DFT results

| Compound | Space group | System | Functional | Remark | Result | observed |
|---|---|---|---|---|---|---|
| Mo on Ni's site in amorphous Ni55W45 | - | mean over sites | RPBE on r2SCAN geometries | not checked against measurements; a learned potential made the glass | substitutional formation energy referenced to bulk Mo and bulk Ni 0.53 eV | - |
| O vacancy with 2 added F atoms near the amorphous HfO2/amorphous In2O3 interface | - | in the amorphous HfO2, 5.4 Å away from interface 1 | HSE06 hybrid DFT | one site in one model; not checked against measurements | energy required to remove 2 F as free atoms, with the charge staying at 0 11.70 eV | - |
| bare α-quartz SiO2(0001), closed by siloxane bridges | - | etch step (*O)4Si + HF(g) + HF(g) → (*O)3SiF + *OH + HF(g) (HF breaking the Si-O back bond, with a second HF as the proton's relay), computational cell spanning 1.44 nm² in the surface plane | r2SCAN+rVV10 | not checked against measurements; includes a rearrangement after desorption | desorption energy of the gas-phase product -0.15 eV | - |
| Al(401) surface | Fm-3m | non-reconstructed, misoriented from the (100) plane | GGA-PBEsol | not checked against measurements | surface energy 1.18 J/m^2 | Al (Fm-3m): mean surface energy 0.98 J/m² (solid-vapor surface) |
| the aqueous cleavage of the Si-O bond of SiF2-O in the ring SiF2O(SiH2O)2 (a cluster model of strained SiO2) by HF2⁻ | - | 3 further explicit waters, etchant at 1 mol/L, an alternative to the lowest path found, associative path | ωB97M-V/C-PCM//B3LYP-D4 | this method missed its lab check | Gibbs energy of activation at 25 °C taken as the largest increase from the reactants or any preceding minimum 29.1 kJ mol⁻¹ | - |
| Nb(110) with one top-layer Nb atom replaced by Cu | - | - | rev-vdW-DF2 | this method missed its lab check on pure metals | formation energy of substitutional Cu on the Nb site (referenced to the elemental solids) 0.02 eV; E_segr from a like site at 4.6 Å depth to this site (negative if exothermic) -0.36 eV | - |
| wz-AlN with a cation-site Y concentration of 41.7% | - | σ = 0, single SQS configuration, Al28Y20N48 | DFT-LDA | the same calculation in r2SCAN+rVV10 missed its lab check | electronic dielectric constant in the basal plane 5.85; out-of-plane optical dielectric constant (parallel to c) 5.93 | - |
| gas-phase ligand-exchange reaction ScCl3 + AlH3 → ScHCl2 + AlH2Cl | - | - | PBE0-D3(BJ)//ωB97X-D3(BJ) | not checked against measurements | enthalpy change of the reaction at 298 K 58.9 kJ mol⁻¹ | - |